Simulation summary

| Compound | Theory | HSE06 refractive index | Birefringence at the HSE06 level | measured |
|---|---|---|---|---|
| cubic carnegieite NaAlSiO4 | HSE06, on the structure from r2SCAN+rVV10, of the electrons alone, at long wavelengths | 1.478 | 0.000 | NaAlSiO4 (carnegieite): size of the birefringence 0.005 (at 589 nm); NaAlSiO4 (nepheline, P63): refractive index 1.542 (at 589 nm) |